Simulation summary

r2SCAN meta-GGA gives orthorhombic MgTa2O6 [Imm2] a direction-averaged hole mass mh (harmonic mean) of 1.543 mₑ.

r2SCAN meta-GGA predicts that hexagonal ordered BaAg4Zn0.5Hg0.5 [P-6m2] has a lowest zone-center optical phonon frequency (negative if imaginary) of 43.63 cm^-1.

r2SCAN meta-GGA predicts that orthorhombic Ba2ZnP2 [Ibam] has an E_form of -1.1 eV per atom.

r²SCAN+D4 gives rhombohedral Sr2AuO2Br [R-3m] a calculated minimum direct energy gap of 2.922 eV.

PET-OMat-S (machine-learned potential) predicts that spinel CdIn2O4 (+0.5% uniaxial strain along [001]) (remark: without LO-TO splitting) has a highest Γ-point phonon frequency of 562 cm^-1.

PET-OMAD-S (machine-learned potential) gives monoclinic La4AlPt3Ge4 [C2] a mean atomic volume of 23 Å^3/atom.

r2SCAN meta-GGA gives monoclinic Cd3SbBr3 [Pm] an E_form of -0.8 eV per atom.

MS1 predicts that orthorhombic RuSbAs [Pmn2_1] has a conduction-band effective mass of 0.67 mₑ.